Simulation summary

r2SCAN gives amorphous Zr51Mo49 (remark: a learned potential made the glass) a density of 7.95 g/cm³. r2SCAN+rVV10 gives non-crystalline Hf17.9Lu10.8La4.3Si2.9O64.2 (remark: a learned potential made the glass) a density of 8.496 g/cm³, a Young's modulus of 132.623 GPa, a mean coordination of the cations of 6.219, a mean bond length of 2.182 Å and a formation energy of -3.718 eV/atom.